{"compound": "ordered Ta₀.₅Nb₀.₅C", "space_group": "Pmma, No. 51", "system": "Pb dopant on a Nb site, on 1 of 8 sublattice sites", "method": "DFT-PBE", "remark": "doubtful: it includes the strain energy of another functional's geometry", "substitution energy [eV]": 8.17}
{"compound": "Ti₂N₂ClBr", "space_group": "R3m, No. 160", "system": "Se dopant on a Cl site, on 1 of 4 sublattice sites", "method": "PET-OMat-S+D3(BJ) (machine-learned potential)", "substitution energy [eV]": 2.11}
{"compound": "ordered HfSe₁.₅Te₀.₅", "space_group": "P3m1, No. 156", "system": "As dopant on a Se site (site 2 of 3), on 1 of 12 sublattice sites", "method": "vdW-DF2", "remark": "doubtful: it includes the strain energy of another functional's geometry", "substitution energy [eV]": 2.00}
{"compound": "ordered Hg₀.₅Zn₀.₅S", "space_group": "P3m1, No. 156", "system": "Al dopant on a Hg site (site 3 of 3), on 1 of 9 sublattice sites", "method": "DFT-PBEsol", "substitution energy [eV]": -1.69}
{"compound": "wurtzite BN", "system": "C dopant on a N site, on 1 of 18 sublattice sites", "method": "DFT (r2SCAN)", "substitution energy [eV]": 4.65}
{"compound": "CdSnO₃", "space_group": "Pnma, No. 62", "system": "Cu dopant on a Cd site, on 1 of 8 sublattice sites", "method": "SevenNet-0 (machine-learned potential)", "substitution energy [eV]": 1.88}
{"compound": "zinc-blende BeSe", "space_group": "F-43m", "system": "As substituting for Se, 1 in 27", "method": "optB86b-vdW", "remark": "doubtful: it includes the strain energy of another functional's geometry", "substitution energy [eV]": 2.53}
{"compound": "SnPtS₄", "space_group": "P3m1, No. 156", "system": "Bi dopant on a Sn site (site 1 of 2), on 1 of 6 sublattice sites", "method": "DFT (LDA)", "remark": "doubtful: it includes the strain energy of another functional's geometry", "substitution energy [eV]": 1.27}
{"compound": "Pt2CuAl2", "space_group": "P3m1", "system": "Li substituting for Pt (next to 5 Al, 3 Cu and 3 Pt), 1 in 12", "method": "DFT-PBEsol", "remark": "doubtful", "substitution energy [eV]": 1.11}
{"compound": "ordered Ge₀.₇₅Si₀.₂₅", "space_group": "Cm, No. 8", "system": "Bi dopant on a Ge site (site 9 of 9), on 1 of 27 sublattice sites", "method": "DFT (r2SCAN)", "remark": "doubtful", "substitution energy [eV]": 1.40}
{"compound": "InAl3PAs3", "space_group": "Cm", "system": "Cd substituting for In, 1 in 4", "method": "DFT (LDA)", "remark": "doubtful: it includes the strain energy of another functional's geometry", "substitution energy [eV]": 1.04}
{"compound": "AgPAsI", "space_group": "Pmm2, No. 25", "system": "Si dopant on an As site, on 1 of 8 sublattice sites", "method": "DFT-PBEsol", "substitution energy [eV]": 0.46}
{"compound": "MgSn₂O₃", "space_group": "P2₁/m, No. 11", "system": "Au dopant on a Mg site, on 1 of 4 sublattice sites", "method": "DFT-PBE", "substitution energy [eV]": 5.70}
{"compound": "ScS", "space_group": "R3̄m, No. 166", "system": "Cl dopant on a S site, (111)-oriented, in-plane biaxial strain of +3%, 1 of 16 sites doped", "method": "DFT-PBE", "substitution energy [eV]": 1.27}
{"compound": "ordered In₀.₂Ga₀.₈As", "space_group": "R3m, No. 160", "system": "Hg dopant on a Ga site (site 1 of 4), on 1 of 16 sublattice sites", "method": "DFT-PBEsol", "substitution energy [eV]": 1.31}
{"compound": "ZB InAs", "system": "Ga dopant on an In site, on 1 of 16 sublattice sites", "method": "DFT-PBEsol", "remark": "doubtful", "substitution energy [eV]": -0.14}
{"compound": "Ta₂O₅", "space_group": "Cmmm, No. 65", "system": "N dopant on an O site (site 1 of 3), on 1 of 20 sublattice sites", "method": "SevenNet-l3i5 (machine-learned potential)", "substitution energy [eV]": 5.07}
{"compound": "ordered Si₀.₅Ge₀.₂₅Sn₀.₂₅", "space_group": "R3m, No. 160", "system": "P dopant on a Si site (next to 1 Ge and 3 Sn), on 1 of 14 sublattice sites", "method": "DFT-PBEsol", "remark": "doubtful: it includes the strain energy of another functional's geometry", "substitution energy [eV]": -0.01}
{"compound": "ordered Sc₀.₇₅In₀.₂₅N", "space_group": "P4/mmm, No. 123", "system": "C dopant on a N site (next to 1 In and 5 Sc), on 1 of 16 sublattice sites", "method": "DFT-PBEsol", "substitution energy [eV]": 3.87}
{"compound": "Nb2MoN3", "space_group": "P-6m2", "system": "Ta substituting for Nb, 1 in 8", "method": "SevenNet-0 (machine-learned potential)", "substitution energy [eV]": -0.11}
{"compound": "CoAgAl₂", "space_group": "P4/mmm, No. 123", "system": "Au dopant on an Ag site, -3% biaxial strain in the (001) plane (indexed on the ordered cell), 1 in 8", "method": "AM05", "remark": "doubtful: it includes the strain energy of another functional's geometry", "substitution energy [eV]": -0.51}
{"compound": "RbCuO", "space_group": "I4/mmm, No. 139", "system": "Mn dopant on a Cu site, on 1 of 12 sublattice sites", "method": "DFT-PBE", "remark": "doubtful: it includes the strain energy of another functional's geometry", "substitution energy [eV]": -0.26}
{"compound": "GaSn", "space_group": "I4̄m2, No. 119", "system": "Al dopant on a Sn site, on 1 of 16 sublattice sites", "method": "DFT-PBE", "substitution energy [eV]": 0.32}
{"compound": "InGaZnO4", "space_group": "R3m", "system": "Mg substituting for Zn, 1 in 7", "method": "DFT-PBE", "substitution energy [eV]": -2.57}
{"compound": "NbMoS₂Se₂", "space_group": "P6̄m2, No. 187", "system": "Sb dopant on a Mo site, on 1 of 4 sublattice sites", "method": "PBE+D3(BJ)", "substitution energy [eV]": 4.29}
{"compound": "TaMoSe₄", "space_group": "P6̄m2, No. 187", "system": "W dopant on a Mo site, on 1 of 4 sublattice sites", "method": "optB88-vdW", "remark": "doubtful: it includes the strain energy of another functional's geometry", "substitution energy [eV]": 0.34}
{"compound": "PdAs₂", "space_group": "C2/c, No. 15", "system": "Au dopant on a Pd site, on 1 of 18 sublattice sites", "method": "DFT-PBE", "remark": "doubtful: it includes the strain energy of another functional's geometry", "substitution energy [eV]": 0.68}
{"compound": "NaLiGeTeO₆", "space_group": "R3, No. 146", "system": "Sn dopant on a Ge site, on 1 of 4 sublattice sites", "method": "DFT-PBEsol", "substitution energy [eV]": 0.36}
{"compound": "ordered HfS₀.₅Se₁.₅", "space_group": "Pm, No. 6", "system": "Te dopant on a Se site (site 1 of 3), on 1 of 12 sublattice sites", "method": "r2SCAN+D3(BJ)", "substitution energy [eV]": 0.96}
{"compound": "ThCr2Si2-type BaPd₂As₂", "system": "Cs dopant on a Ba site, on 1 of 5 sublattice sites", "method": "PET-OMat-S (machine-learned potential)", "substitution energy [eV]": 2.03}
{"compound": "TaSnSe₄", "space_group": "P2/m, No. 10", "system": "In dopant on a Sn site, on 1 of 4 sublattice sites", "method": "rev-vdW-DF2", "substitution energy [eV]": -0.18}
{"compound": "Mg₂AgZn", "space_group": "Fm3̄m, No. 225", "system": "Cu dopant on an Ag site, on 1 of 8 sublattice sites", "method": "DFT-PBEsol", "remark": "doubtful: it includes the strain energy of another functional's geometry", "substitution energy [eV]": 0.38}